Simulation summary

* CoCu2 (Fm-3m): PBEsol lowest optical phonon at the zone centre (negative if imaginary) 181.7 cm⁻¹
* Co2Cu (I4/mmm): SevenNet-l3i5 (machine-learned potential) lowest optical phonon at the zone centre (negative if imaginary) 140.1 cm⁻¹
* TiRuO4 (P-421m): MACE-MPA-0 (machine-learned potential) lowest optical phonon at the zone centre (negative if imaginary) 90.61 cm⁻¹
* Ge2CO2 (I-4m2): PBE+D3 lowest optical phonon at the zone centre (negative if imaginary) 169.2 cm⁻¹
* InGa4As5 (R3m): PBE lowest optical phonon at the zone centre (negative if imaginary) 35.78 cm⁻¹
* Ga4AlPAs4 (I-4m2): MACE-MPA-0 (machine-learned potential) lowest optical phonon at the zone centre (negative if imaginary) 61.36 cm⁻¹
* Hf4TiC5 (C2/m): PET-MAD-S 1.6 (machine-learned potential) lowest optical phonon at the zone centre (negative if imaginary) 120.9 cm⁻¹
* Cu2InAl3 (Fmm2): PET-OMat-S (machine-learned potential) lowest optical phonon at the zone centre (negative if imaginary) 94.78 cm⁻¹
* Al2NP (P3m1): MACE-MPA-0 (machine-learned potential) lowest optical phonon at the zone centre (negative if imaginary) 161.7 cm⁻¹
* ScNbSi4 (Amm2): SevenNet-l3i5 (machine-learned potential) lowest optical phonon at the zone centre (negative if imaginary) 135.8 cm⁻¹
* CdZn4S4Te (R3m): Stillinger-Weber (force field) lowest optical phonon at the zone centre (negative if imaginary) 45.01 cm⁻¹
* InGaBi2 (P42/nmc): PBE lowest optical phonon at the zone centre (negative if imaginary) 23.98 cm⁻¹